First-principles data

1. Sb impurity at the Σ7 (21-30)[0001] symmetric tilt grain boundary in hexagonal close-packed Ru, one solute atom per 0.61 nm²: PBEsol (remark: only its sign in r2SCAN was checked against measurements; the host has moments that may be an artifact) ΔW_sep per solute atom (Rice-Wang), solute at the most stable site of either fracture surface, negative for embrittlement -1.99 eV
2. nickel at the coincidence-lattice interface of rhodium (111) with the tantalum-terminated (0001) face of WC-type TaN, one solute atom per 1.00 nm², matched at 16:13 surface cells, rotated by 13.9°, TaN strained by 1.5% and 1.5%: RPBE (remark: the same calculation in r2SCAN missed its lab check; an idealized interface, with no sites tried inside the TaN; the conductor would break within itself first) Rice-Wang embrittlement energy per solute atom, signed negative for embrittlers and positive for cohesion enhancers, solute ending up on the TaN fracture surface -0.53 eV
3. interstitial B at the coincidence interface of tetragonal MoSi2(110) with bcc Ta(110), one solute atom per 1.06 nm², matched at 3:7 surface cells, rotated by 24.7°, Ta strained by 1.4% and -3.1%: PBEsol (remark: the same calculation in r2SCAN missed its lab check; an idealized interface, with no sites tried inside the Ta; the conductor would break within itself first) ΔW_sep per solute atom (Rice-Wang), solute on the Ta fracture surface, negative for embrittlement 0.10 eV
4. Ca at the coincidence interface of Mo(001) with TiN(001), one solute atom per 0.79 nm², matched at 8:9 surface cells, rotated by 45°, TiN strained by -0.7% and -0.7%: r²SCAN (remark: this method missed its lab check; an idealized interface, with no sites tried inside the TiN) ΔW_sep per solute atom (Rice-Wang), solute on the Mo fracture surface, negative for embrittlement -2.15 eV, areal change in interface separation energy caused by the solute, solute left on the Mo surface -0.43 J/m2
5. iridium at the Σ5 (310)[001] symmetric tilt grain boundary in bcc molybdenum, one solute atom per 0.78 nm²: PBEsol (remark: only its sign in r2SCAN was checked against measurements) ΔW_sep per solute atom (Rice-Wang), solute at the most stable site of either fracture surface, negative for embrittlement -0.16 eV
6. interfacial Pt in Mo(110)/bcc Ta(110) matched in a coincidence cell, one solute atom per 0.63 nm², matched at 9:8 surface cells, rotated by 19.5°, Ta strained by 1.1% and 1.1%: PBEsol (remark: the same calculation in r2SCAN missed its lab check; an idealized interface, with no sites tried inside the Ta; an atom of the conductor has entered the other material) ΔW_sep per solute atom (Rice-Wang), solute on the Mo fracture surface, negative for embrittlement -0.61 eV
7. atom of phosphorus replacing scandium at the coincidence interface joining the (111) face of Al3Sc to the (0001) face of ruthenium, one solute atom per 0.87 nm², matched at 3:13 surface cells, rotated by 16.1°, Ru strained by 2.7% and 2.7%: RPBE (remark: the same calculation in r2SCAN missed its lab check; an idealized interface, with no sites tried inside the Ru; the conductor would break within itself first) Rice-Wang embrittlement energy per solute atom, signed negative for embrittlers and positive for cohesion enhancers, solute ending up on the Al3Sc fracture surface 0.79 eV
8. silicon at the coincidence-lattice interface of iridium (111) with the nitrogen-terminated (0001) face of WC-type TaN, one solute atom per 1.02 nm², matched at 16:13 surface cells, rotated by 13.9°, TaN strained by 2.7% and 2.7%: r²SCAN (remark: this method missed its lab check; an idealized interface, with no sites tried inside the TaN; the fracture surfaces are metastable) ΔW_sep per solute atom (Rice-Wang), solute on the Ir fracture surface, negative for embrittlement 0.12 eV, areal change in interface separation energy caused by the solute, solute left on the Ir surface 0.02 J/m2
9. carbon incorporated interstitially at the coincidence phase boundary between (110)-oriented NiAl and (0001)-oriented ruthenium, one solute atom per 0.93 nm², matched at 8:15 surface cells, rotated by 30°, Ru strained by -0.2% and -2.2%: RPBE (remark: the same calculation in r2SCAN missed its lab check; an idealized interface, with no sites tried inside the Ru; the conductor would break within itself first) ΔW_sep per solute atom (Rice-Wang), solute on the Ru fracture surface, negative for embrittlement -0.59 eV
10. fcc Au symmetric tilt Σ5 (210)/[001] GB with O solute, one solute atom per 0.76 nm²: PBEsol (remark: only its sign in r2SCAN was checked against measurements) ΔW_sep per solute atom (Rice-Wang), solute at the most stable site of either fracture surface, negative for embrittlement -1.02 eV
11. Sb_Si at the coincidence-site-lattice interface between Si-terminated NiSi2(111) and O-terminated α-quartz SiO2(0001), one solute atom per 0.88 nm², matched at 7:4 surface cells, rotated by 19.1°, SiO2 strained by 2.4% and 2.4%: r²SCAN (remark: this method missed its lab check; an idealized interface, with no sites tried inside the SiO2; the partner has distorted; the fracture surfaces are metastable; the conductor would break within itself first; the bare oxygen-rich face may have a lower form) Rice-Wang embrittlement energy per solute atom, signed negative for embrittlers and positive for cohesion enhancers, solute ending up on the NiSi2 fracture surface -0.64 eV, ΔW_sep/A, solute on the NiSi2 fracture surface -0.12 J/m2
12. substitutional Mn on the Ni site at the coincidence-site-lattice interface between Si-terminated NiSi2(111) and Ti-terminated TiN(111), one solute atom per 0.88 nm², matched at 7:12 surface cells, rotated by 10.9°, TiN strained by -2.8% and -2.8%: RPBE (remark: the same calculation in r2SCAN missed its lab check; an idealized interface, with no sites tried inside the TiN; the conductor would break within itself first) Rice-Wang embrittlement energy per solute atom, signed negative for embrittlers and positive for cohesion enhancers, solute ending up on the TiN fracture surface 2.64 eV
13. Ru at the coherent interface of Rh(111) with Ru(0001), one solute atom per 0.75 nm², matched at 1:1 surface cells, rotated by 0°, Ru strained by -0.6% and -0.6%: r²SCAN (remark: this method missed its lab check; an idealized interface, with no sites tried inside the Ru; the host has moments that may be an artifact; the conductor would break within itself first) ΔW_sep per solute atom (Rice-Wang), solute on the Ru fracture surface, negative for embrittlement 1.33 eV, areal change in interface separation energy caused by the solute, solute left on the Ru surface 0.28 J/m2
14. Ni at the coincidence interface of Ru(0001) with Ti(0001), one solute atom per 1.01 nm², matched at 16:13 surface cells, rotated by 13.9°, Ti strained by 2.2% and 2.2%: PBEsol (remark: the same calculation in r2SCAN missed its lab check; an idealized interface, with no sites tried inside the Ti; the conductor would break within itself first) ΔW_sep per solute atom (Rice-Wang), solute on the Ru fracture surface, negative for embrittlement 0.15 eV
15. Ti segregated to the coincidence interface between Rh(111) and N-terminated wurtzite AlN(000-1), one solute atom per 0.75 nm², matched at 4:3 surface cells, rotated by 30°, AlN strained by -0.1% and -0.1%: RPBE (remark: the same calculation in r2SCAN missed its lab check; an idealized interface, with no sites tried inside the AlN) ΔW_sep per solute atom (Rice-Wang), solute on the Rh fracture surface, negative for embrittlement 0.48 eV
16. ruthenium substituting for silicon at the (211) twin boundary in C11b MoSi2, one solute atom per 0.85 nm²: r²SCAN (remark: not checked against measurements; may not be fully relaxed) change in ideal work of separation per segregant atom, Rice-Wang thermodynamic model, segregant remaining at its as-fractured site (negative if embrittling) 1.12 eV, work of separation with solute minus that without, per area (solute not moved to another surface site after cleavage) 0.21 J/m2, segregation energy at the free surface without solute redistribution after cleavage, zero at a substitutional site in bulk MoSi2 (negative = segregates) -1.70 eV